Mg and Zr co-doped wurtzite AlN (25% and 25% of cation sites, respectively) (stress-free, one quasi-random Al24Mg12Zr12N48 cell, uniform polarization reversal through the layered hexagonal structure) was studied in r2SCAN+rVV10 (remark: this method missed its lab check; real films switch at far lower fields), where its intrinsic coercive field from the maximum slope of the switching path, forward equals 7.8 MV/cm and its backward-switching intrinsic Ec, from the steepest gradient of the energy–polarization path equals 8.4 MV/cm. Within rev-vdW-DF2, the band of the C-H stretch of CH bonded to two C and Hf (5 modes per cell) at the reacting site after the step O-H* + HfCp(NMe2)3 → O-Hf(C5H5)(NMe2)2* + HNMe2 on α-cristobalite SiO2(101) slab bearing 4.9 single silanols (≡Si-OH) per square nanometer of surface (1.6 nm² cell) (remark: not checked against measurements; the product may have lower forms) is found to have a surface-normal component of the infrared intensity per cell of 4.7 km/mol. Within HSE06 on r2SCAN geometries, an O atom (bonded to 4 Zn; 3.57 Å from the defect) at an O vacancy (charge +2; the missing O was bonded to 4 Zn; nearest metals Zn at 2.4 Å, Zn at 2.5 Å, Zn at 2.6 Å, Zn at 2.6 Å and Zn at 3.3 Å) in amorphous oxide of In and Zn in the atomic ratio 1:3 (remark: such values missed their lab check; a learned potential made the glass; includes a lasting rearrangement of the glass) is found to have an electric quadrupole coupling constant C_Q of the O-17 nucleus of -1.95 MHz. A Zn atom (bonded to 4 O at 1.92 to 2.00 Å; 2.4 Å from the defect's centre; 0.4 Å into the amorphous InGaZnO4 from the interface) at an O vacancy with added 2 H (charge +2; 1.0 Å into the amorphous SiO2 from the interface) in a stack of a-SiO2 on a-InGaZnO4 was studied in hybrid DFT (HSE06) (remark: one small model of the interface; includes a wider rearrangement of the stack), where its IAO atomic charge of zinc in the electronic ground state equals 1.55 e. Pca2_1 Hf0.5Zr0.5O2:(Al,Gd) with 6.25% Al and 6.25% Gd on the cation sublattice and 3.12% charge-compensating V_O on the O sublattice (stress-free, one quasi-random Hf14Zr14Al2Gd2O62 cell, single domain, axis 1 the long one and 3 along the polarization as counted from fluorite) was studied in DFT (PBEsol) (remark: not checked against measurements; uncertain, as one strain is very soft; functionals disagree widely), where its 33 component of the piezoelectric strain tensor d equals -5.9 pm/V. the elementary step CCHCHCHC* → CCHCHCC* + H* at the Al/Ir-terminated (110) surface of IrAl was studied in harmonic transition-state theory on optB88-vdW//rev-vdW-DF2 (remark: the same calculation in rev-vdW-DF2 missed its lab check on barriers), where its log10 kf(200 °C) in s⁻¹ equals -6.6, its log10 kf(300 °C) in s⁻¹ equals -3.2, its log10 kf(400 °C) in s⁻¹ equals -0.7 and its log10 of the reverse rate constant in s⁻¹ at 300 °C, per site at unit coverages equals 1.0. A Ga atom (bonded to 5 O at 1.85 to 1.98 Å) in amorphous oxide with a metal composition of In:Ga:Zn = 3:2:1 (defect-free, quenched sample 1) was studied in DFT (r2SCAN) (remark: such values missed their lab check; a learned potential made the glass), where its ⁷¹Ga C_Q equals -10.4 MHz and its η (EFG) equals 0.50. Within CCSD(T)//ωB97X-D3(BJ), the gas-phase dissociation BH2(OEt) → BH2 + OEt (remark: not checked against measurements; a structure keeps a stray imaginary mode) is found to have a D_0 of 6.03 eV.